DD-r²SCAN predicts that Fe_Ti in anatase TiO2 (I4_1/amd, tetragonal) (net spin 4 μB at charge 0 and 5 μB at charge -1) (remark: the host also self-traps holes; from an extrapolated curve; such barriers missed their lab check, and real ones can be far lower) has a classical capture barrier from the configuration-coordinate curves (hole capture at charge -1) of 0.01 eV.
HISS predicts that a nearest-neighbor F_N–H_i pair in hexagonal GaN (net spin 0 μB at charge +3 and 1 μB at charge +2) (remark: one charge is never the lowest (negative U); the pair isn't bound at some charges; one vibration describes it poorly; from an extrapolated curve; such barriers missed their lab check, and real ones can be far lower) has a classical capture barrier from the configuration-coordinate curves (electron capture at charge +3) of 0.00 eV, a Marcus capture barrier (electron capture at charge +3) of 0.01 eV and a Marcus capture barrier (hole capture at charge +2) of 0.77 eV.
r2SCAN gives C on O's site in HfZrO4 (Pc) (on the O site with 1 Hf + 2 Zr neighbours at a mean 2.11 Å, net spin 0 μB at charge 0 and 1 μB at charge -1, in a metastable form at charge -1) (remark: one charge is never the lowest (negative U); a lower electronic state was found; one vibration describes it poorly; from an extrapolated curve; such barriers missed their lab check, and real ones can be far lower) a classical capture barrier from the configuration-coordinate curves (electron capture at charge 0) of 0.10 eV.
HSE06 predicts that a nearest-neighbor Li_Zn–Li_Zn pair in InGaZnO4 (P2/m, monoclinic) (with its cations ordered, net spin 0 μB at charge 0 and 1 μB at charge -1, in a metastable form at charge -1) (remark: one vibration describes it poorly; such barriers missed their lab check, and real ones can be far lower) has a classical capture barrier from the configuration-coordinate curves (electron capture at charge 0) of 0.55 eV and a classical capture barrier from the configuration-coordinate curves (hole capture at charge -1) of 1.04 eV.
DD-r²SCAN gives Ru_In in cubic In2O3 (on the In site with 6 O neighbours at a mean 2.18 Å, net spin 3 μB at charge +2 and 2 μB at charge +1) (remark: such barriers missed their lab check, and real ones can be far lower) a classical capture barrier from the configuration-coordinate curves (electron capture at charge +2) of 0.35 eV and a Marcus capture barrier (electron capture at charge +2) of 0.31 eV.
HISS predicts that Au on Si's site next to interstitial Mn in diamond cubic Si (Fd-3m) (net spin 4 μB at charge 0 and 5 μB at charge -1) (remark: from an extrapolated curve; such barriers missed their lab check, and real ones can be far lower) has a classical capture barrier from the configuration-coordinate curves (hole capture at charge -1) of 1.83 eV.
DD-r²SCAN predicts that a nearest-neighbor Ti_Hf–H_i pair in monoclinic HfO2 (net spin 0 μB at charge +1 and 1 μB at charge 0, in a metastable form at charge +1) (remark: the host also self-traps holes; such barriers missed their lab check, and real ones can be far lower) has a classical capture barrier from the configuration-coordinate curves (hole capture at charge 0) of 1.82 eV and a Marcus capture barrier (hole capture at charge 0) of 1.47 eV.
DD-r²SCAN gives Mg_Cu in cuprite Cu2O (net spin 1 μB at charge 0 and 0 μB at charge -1, in a metastable form at charge 0) (remark: such barriers missed their lab check, and real ones can be far lower) a classical capture barrier from the configuration-coordinate curves (electron capture at charge 0) of 0.15 eV and a Marcus capture barrier (electron capture at charge 0) of 0.09 eV.
HISS gives F on C's site next to interstitial F in 4H-SiC (P63mc) (on the quasi-cubic site of C, net spin 0 μB at charge +2 and 1 μB at charge +1) (remark: from an extrapolated curve; such barriers missed their lab check, and real ones can be far lower) a classical capture barrier from the configuration-coordinate curves (electron capture at charge +2) of 0.88 eV.
HISS gives C_Si in β-Si3N4 (P6_3/m, hexagonal) (net spin 1 μB at charge -3 and 0 μB at charge -4) (remark: one charge is never the lowest (negative U); it has rearranged away from the named sites; the same atoms are lower as another defect; an unsure charge correction; the carrier changes its orbital on the way; such barriers missed their lab check, and real ones can be far lower) a classical capture barrier from the configuration-coordinate curves (electron capture at charge -3) of 0.64 eV, a Marcus capture barrier (electron capture at charge -3) of 0.25 eV and a Marcus capture barrier (hole capture at charge -4) of 1.69 eV.
r2SCAN predicts that Fe_i in zincblende GaAs (net spin 4 μB at charge +2 and 3 μB at charge +1, in a metastable form at charge +1) (remark: from an extrapolated curve; such barriers missed their lab check, and real ones can be far lower) has a classical capture barrier from the configuration-coordinate curves (electron capture at charge +2) of 0.85 eV and a classical capture barrier from the configuration-coordinate curves (hole capture at charge +1) of 0.00 eV.
HSE06 gives Si on Al's site in α-Al2O3 (R-3c) (net spin 1 μB at charge -2 and 0 μB at charge -3) (remark: one vibration describes it poorly; such barriers missed their lab check, and real ones can be far lower) a classical capture barrier from the configuration-coordinate curves (electron capture at charge -2) of 0.58 eV and a Marcus capture barrier (electron capture at charge -2) of 0.40 eV.
DD-r²SCAN predicts that a nearest-neighbor N_O–V_Ga pair in monoclinic Ga2O3 (on the Ga site with 4 O neighbours at a mean 1.84 Å and the O site with 3 Ga neighbours at a mean 1.87 Å, net spin 1 μB at charge -1 and 0 μB at charge -2, in a metastable form at charge -2) (remark: one charge is never the lowest (negative U); such barriers missed their lab check, and real ones can be far lower) has a classical capture barrier from the configuration-coordinate curves (electron capture at charge -1) of 0.14 eV and a Marcus capture barrier (electron capture at charge -1) of 0.12 eV.
HISS gives Cr_La in hexagonal La2O3 (P-3m1, trigonal) (net spin 3 μB at charge 0 and 4 μB at charge -1) (remark: one vibration describes it poorly; the host also self-traps holes; from an extrapolated curve; such barriers missed their lab check, and real ones can be far lower) a classical capture barrier from the configuration-coordinate curves (hole capture at charge -1) of 1.48 eV.
DD-r²SCAN predicts that a nearest-neighbor S_N–V_Al pair in wurtzite AlN (net spin 1 μB at charge -1 and 0 μB at charge -2) (remark: from an extrapolated curve; such barriers missed their lab check, and real ones can be far lower) has a classical capture barrier from the configuration-coordinate curves (hole capture at charge -2) of 1.70 eV.
r2SCAN predicts that a nearest-neighbor Ge_Si–Zr_Si pair in α-quartz SiO2 (P3_221, trigonal) (net spin 0 μB at charge 0 and 1 μB at charge -1) (remark: the same atoms are lower as another defect; the pair isn't bound at some charges; one vibration describes it poorly; from an extrapolated curve; such barriers missed their lab check, and real ones can be far lower) has a classical capture barrier from the configuration-coordinate curves (electron capture at charge 0) of 0.48 eV, a Marcus capture barrier (electron capture at charge 0) of 0.36 eV and a Marcus capture barrier (hole capture at charge -1) of 0.74 eV.
HSE06 gives Mg_Zr in baddeleyite (ZrO2) (net spin 0 μB at charge 0 and 1 μB at charge -1) (remark: one charge is never the lowest (negative U); one vibration describes it poorly; the host also self-traps holes; such barriers missed their lab check, and real ones can be far lower) a classical capture barrier from the configuration-coordinate curves (hole capture at charge -1) of 0.54 eV.